Calculations on CsLiCdSe2 (space group I-4m2) with PBEsol (remark: doubtful: two programs disagree under PBEsol) yield a highest zone-center phonon frequency of the computed cell of 329.4 cm-1.
With PET-MAD-S 1.6+D3(BJ) (machine-learned potential), we obtain for MgAlBF8 (space group Cm) a highest zone-center phonon frequency of the computed cell of 1154 cm-1 and a ΔE_mix vs. C2/m MgB2F8 and C2/m MgAl2F8 of 11.04 meV atom⁻¹.
Calculations on Nb4Co3Ir5 (space group P2/m) with PET-OMat-S (machine-learned potential) yield a highest zone-center phonon frequency of the computed cell of 333.9 cm-1.
Calculations on Ca2SnS3 (space group C2/c) (on the lattice of Sr2SnS3) with r²SCAN yield a highest zone-center phonon frequency of the computed cell of 226.3 cm-1.
With PBEsol, we obtain for InGa2AlAs4 (space group Amm2) a highest zone-center phonon frequency of the computed cell of 348.4 cm-1.
With r²SCAN, we obtain for PbGeSi4 (space group Cm) a highest zone-center phonon frequency of the computed cell of 500.8 cm-1.
Calculations on Hf3TiRh2 (space group P4mm) with PET-MAD-S 1.6 (machine-learned potential) yield a highest zone-center phonon frequency of the computed cell of 255.3 cm-1.
With MACE-MPA-0 (machine-learned potential), we obtain for MoW2N6 (space group C222) a highest zone-center phonon frequency of the computed cell of 1035 cm-1 and a ΔE_mix vs. P6422 WN2 and P6422 MoN2 of 4.789 meV atom⁻¹.